Computed values

Compound  Space group  System  Functional  Remark  Result
InGaAl3P5  Imm2  +2.4% biaxial strain in the (010) plane  GFN1-xTB (tight binding)  -  strain-induced change in total energy 10.76 meV atom⁻¹; average in-plane stress (tensile positive) 3.118 GPa
Pt₂Ni₂GeSi₃  Pm, #6  -  DFT (PBEsol)  -  E_form -0.61 eV atom⁻¹
Zn4S3O  Cm  -  PET-OMAD-S (machine-learned potential)  -  volume 17.2 Å³/atom
gold nickel palladium germanide AuNiPdGe  P3m1, #156  with the lattice vectors of AuNiPdSn  LAK  doubtful  electronic density of states near the Fermi level (within about 0.2 eV) 0.422 states/eV per atom; mean carrier speed at the Fermi energy 4.913 10⁵ m/s
intermetallic FePt₃Ni₂  P2/m, #10  (001) in-plane biaxial strain of -0.8%  DFT (PBEsol)  -  volume 12.9 Å³/atom
potassium sodium telluride KNaTe  Pnma, #62  with the lattice vectors of KNaSe  GLLB-SC  -  theoretical minimum direct band gap 5.281 eV
Pb3ZrTi2O9  Cmmm  at 5 GPa  DFT (PBEsol)  -  effective mass of electrons 0.66 m₀
RbZn₂BO₃Br₂  R32, #155  -  r2SCAN meta-GGA  -  effective mass of electrons 0.44 m₀